{"compound": "pyrochlore lutetium titanate (1 0 0) surface", "system": "terminated by half a plane of Lu2Ti2, with O beneath", "method": "DFT-r2SCAN", "γ_surf [J/m^2]": 2.24}
{"compound": "InGaO3", "space_group": "R-3", "system": "Si_Ga defect, growth conditions giving the lowest defect formation energy", "method": "r²SCAN with HSE06 band edges", "defect formation energy E^f for a mid-gap Fermi level [eV]": -0.61}
{"compound": "InSiTe3", "space_group": "C2/m", "system": "Sb_Te defect, Wyckoff 8j, x = 0.24, y = 0.17, z = 0.74", "method": "r²SCAN+rVV10 with HSE06 band edges", "number of unpaired spins in charge state +1": 0.00, "number of unpaired spins in charge state 0": 1, "number of unpaired spins in charge state -1": 0.00}
{"compound": "BaTaS3 (21-30) surface", "space_group": "P63/mmc", "system": "terminated by half a plane of S, with S (out of BaS), Ba (out of BaS), half a plane of S and 2 Ta beneath", "method": "DFT-r2SCAN", "perpendicular relaxation of the outermost sulfur atoms away from the slab's central plane [angstrom]": -0.05}
{"compound": "ZnSnP14", "space_group": "Pnma", "system": "Si_P defect, 8d site (0.02, 0.58, 0.85)", "method": "r²SCAN with HSE06 band edges", "(0/+) CTL above the VBM [eV]": 0.30, "(0/+) CTL below the CBM [eV]": 1.58, "(-/0) CTL above the VBM [eV]": 0.59, "(-/0) CTL below the CBM [eV]": 1.29}
{"compound": "MgCd3Te4", "space_group": "I-42m", "system": "(110) surface, ending in Cd2Te2 over MgCdTe2 and, on the other side, ending in MgCdTe2 over Cd2Te2", "method": "r²SCAN+rVV10", "average surface energy [J/m^2]": 0.40, "mean tensile surface stress averaged over in-plane directions [N/m]": 0.2}
{"compound": "Cu2CdSnSe2S2", "space_group": "C2", "system": "N_Se defect", "method": "DD-RSH-CAM", "(-/0) CTL above the VBM [eV]": 1.02, "(-/0) CTL below the CBM [eV]": 0.18}
{"compound": "CuHg2BS4", "space_group": "I-4", "system": "Cu_Hg defect, on the 2b lattice site at 0, 0, 0.5", "method": "r²SCAN with HSE06 band edges", "remark": "further charges may be stable", "number of unpaired spins in charge state 0": 1, "number of unpaired spins in charge state -1": 0.00}
{"compound": "T2-MgAl2C2", "system": "C_Al defect, growth conditions giving the lowest defect formation energy", "method": "r²SCAN with HSE06 band edges", "ΔEf(q = +1) with the Fermi energy at the VBM [eV]": 2.70, "ΔEf(q = 0) with the Fermi energy at the VBM [eV]": 4.38, "ΔEf(q = -2) with the Fermi energy at the VBM [eV]": 8.49, "ΔEf(q = -3) with the Fermi energy at the VBM [eV]": 11.09}
{"compound": "AgMg2GaSe4 (0 0 1) surface", "space_group": "I-42m", "system": "terminated by half a plane of Mg, with 2 Se beneath", "method": "r²SCAN+rVV10", "γ_surf [J/m^2]": 0.73}
{"compound": "Ag3NbS4", "space_group": "P-43m", "system": "Ni on Nb's site", "method": "r²SCAN+rVV10 with HSE06 band edges", "remark": "further charges may be stable", "spectral width of the emission at T = 300 K (e⁻ capture, initial q = 0) [eV]": 0.20}
{"compound": "In2TeSe4", "space_group": "I4/m", "system": "interstitial Se", "method": "r²SCAN+rVV10 with HSE06 band edges", "(+/2+) CTL above the VBM [eV]": 0.58, "(+/2+) CTL below the CBM [eV]": 1.48, "(0/+) CTL above the VBM [eV]": 0.58, "(0/+) CTL below the CBM [eV]": 1.47, "(2-/0) CTL above the VBM [eV]": 1.72, "(2-/0) CTL below the CBM [eV]": 0.33}